formula & symmetry & theory & remark & mixing energy relative to Sb₂SSeTe and Bi₂SSeTe in the P21/m structure [meV atom⁻¹] \\
\hline
monoclinic BiSbSSeTe & Pm, no. 6 & DFT (LDA) & doubtful: it includes the strain energy of another functional's geometry & -8.266 \\
Bi3SbS2Se2Te2 & Pm & HSE06+D3 & - & 9.774 \\
monoclinic BiSb₃S₂Se₂Te₂ & Pm, no. 6 & r2SCAN-L & doubtful: it includes the strain energy of another functional's geometry & 15.07 \\